Calculated properties

rev-vdW-DF2 run on reaction Ru(chd)(CO)3* → Ru(chd)(CO)2* + CO* on Ru(10-15), chd: 1,3-cyclohexadiene (remark: this method puts whole depositions too far uphill) finished: energy change of the surface reaction, each species adsorbed on its own = -1.72 eV